Computed values

According to HSE, Li2TaNbO6 in R-3 has a calculated VBM–CBM gap of 4.3 eV.

According to r²SCAN, Sn5GeSi10 in P2 (+1% biaxial strain in the (100) plane) has a first-shell Sn bond distance (max.) of 2.731 Å and an out-of-plane strain ε_⊥ for the (100) orientation of -0.801 %.

At the GGA-PBE level, ZrTiSe4 in P21 shows an average distance from the Se site to its first coordination shell of 2.705 Å.

According to SevenNet-0 (machine-learned potential), Fe2PtPd in Cmmm, No. 65 (remark: without LO-TO splitting) has a highest optical phonon frequency at Γ of 166 1/cm.

At the GGA-PBEsol level, a two-dimensional (2D) nanosheet of HfSe2 (isotropic in-plane strain of -0.5%) shows a mean NN distance of 2.671 Å, a thickness between the outermost atoms of 3.357 Å, a shortest Se nearest-neighbour distance of 2.671 Å and a first-shell Se bond distance (max.) of 2.671 Å.

According to GFN1-xTB (tight binding), In4PAs3 in Cmmm, No. 65 has a bulk elastic modulus of 96 GPa.

According to PBE+U, Cu2VSiO5 in P21, No. 4 has a largest atomic spin magnetic moment of 1.860 Bohr magnetons.

At the r2SCAN+rVV10 level, InAlP2 in P-4m2, No. 115 (+1% uniaxial deformation along [001], cell otherwise fixed) shows an energy relative to the unstrained structure of 0.803 meV atom⁻¹ and a uniaxial stress (+ tensile, − compressive) of 1.141 GPa.

According to PBE+D3(BJ), WS3 in P4/ncc has a ΔE relative to P4/nmm of -286.0 meV atom⁻¹.

According to GGA-PBEsol, LuCrO3 in R-3c has a harmonic mean of the directional hole effective masses of 7.692 m_e and a largest atomic spin magnetic moment of 2.509 Bohr magnetons. In experiments on LuCrO3 (orthorhombic perovskite, Pnma), the ordered moment is 2.5 μB (for Cr, neutron diffraction).

At the GGA-PBEsol level, BaPbZrNbO6 in P4mm (at 5 GPa) shows a V/N of 14 Å3/atom.

At the GGA-PBEsol level, GeSiO4 in Cmmm, No. 65 (+2.4% uniaxial deformation along [001], cell otherwise fixed) shows an energy relative to the unstrained structure of 8.744 meV atom⁻¹ and a uniaxial stress (+ tensile, − compressive) of 13.58 GPa.